Computed values

PET-OMat-S (machine-learned potential) run on HfSi5N8 [I-4] (remark: doubtful: the cell is unstable against strain in DFT) finished: bulk modulus K = 220 GPa
MACE-MPA-0 (machine-learned potential) run on YSc2N3 [P-3m1] finished: bulk modulus K = 187 GPa
GFN1-xTB (tight binding) run on V4HfCN4 [R3m] (remark: doubtful: it relaxed to a cell whose proportions differ from the given one's by over 8%) finished: bulk modulus K = 194 GPa
rev-vdW-DF2 run on PtOTe [P3m1] finished: bulk modulus K = 110 GPa
rev-vdW-DF2 run on ordered SnSe0.2Te0.8 [I4/mmm] finished: bulk modulus K = 42 GPa
PET-OMat-S (machine-learned potential) run on ScRuFe2O6 [R3] finished: bulk modulus K = 187 GPa
MACE-MPA-0 (machine-learned potential) run on Li2HfN2 [P-3m1] finished: bulk modulus K = 150 GPa
r²SCAN run on ordered Cd0.5Zn0.5S0.5Se0.5 [Pmm2] finished: bulk modulus K = 64 GPa
LDA run on CsBiO3 [Pm-3m] finished: bulk modulus K = 93 GPa
LDA run on zinc-blende GaAs [F-43m] finished: bulk modulus K = 76 GPa; vs expt.: bulk modulus = 77 GPa (zincblende)
revPBE+D3(BJ) run on B3P2Sb [Imm2] finished: bulk modulus K = 149 GPa
PET-MAD-S 1.6 (machine-learned potential) run on CdHgZnS3 [P3m1] finished: bulk modulus K = 62 GPa